Task: estimate the DFT (r2SCAN) result for rhombohedral In2Rh3Ti2 [R-3m].
Answer: mean Bader basin volume (Ti) 10.0 Å³, mean Bader basin volume (Rh) 20.0 Å³ and mean Bader basin volume (In) 19.9 Å³

Q: What does DFT (r2SCAN) give for rhombohedral Al3VHf2 [R-3m]?
A: The mean Bader basin volume (Hf) is 17.6 Å³, the mean Bader basin volume (V) is 15.7 Å³ and the mean Bader basin volume (Al) is 17.7 Å³.